SiO2 on Si0.5Ge0.5(001) strained to Si, O atom (bonded to 2 Si at 1.64 to 1.65 Å with an angle of 142°; 0.4 Å into the Si0.5Ge0.5 from the interface) in a stack by HSE06 ΔSCF (remark: atoms' shifts narrowly missed their lab check; one small model of the interface; the alloy is an ordered stand-in; includes this model's interface dipole) → core-level O 1s binding-energy shift (relative to the mean line inside the amorphous SiO2) -1.39 eV
thermal ALD of Ru on Ru(0001) from Ru(C6H6)(tmm), then chd, doses: 10 Pa for 2 s then 100 Pa for 10 s, with 5 s purges, chd: 1,3-cyclohexadiene, tmm: trimethylenemethane by a mean-field microkinetic model on rev-vdW-DF2 (worse than guessing on published processes) (remark: this model missed its lab check; the model has no sink for the precursor's carbon, so any that stays limits growth; self-limited growth, with solid C favoured) → net Ru growth per cycle (300 °C) 0.21 atoms/nm²